Computed values

In2CuAu (No. 164) by r2SCAN → C13 70.19 GPa, C33 139.3 GPa, C44 34.69 GPa, Drude plasma energy ħω_p averaged over directions 8.223 eV, intraband plasma energy for polarisation parallel to the basal plane 8.418 eV, ωp ∥ c 7.818 eV
α-MoB2 (P6/mmm), at 5 GPa by PBEsol → C13 265.9 GPa, C33 431.2 GPa, C44 175.6 GPa, VRH Poisson's ratio 0.278, polycrystalline longitudinal sound velocity 8.685 km s⁻¹, polycrystalline shear wave velocity 4.813 km s⁻¹
MoWC (No. 160) by PBEsol → C13 226.1 GPa, C33 559.1 GPa, C44 117.2 GPa, Drude plasma energy ħω_p averaged over directions 6.247 eV, intraband plasma energy for polarisation parallel to the basal plane 6.668 eV, ωp ∥ c 5.306 eV
Al2NiRu (No. 123) by PBEsol → C13 125.9 GPa, C33 338.0 GPa, C44 115.8 GPa, VRH Poisson's ratio 0.262, polycrystalline longitudinal sound velocity 6.899 km s⁻¹, polycrystalline shear wave velocity 3.920 km s⁻¹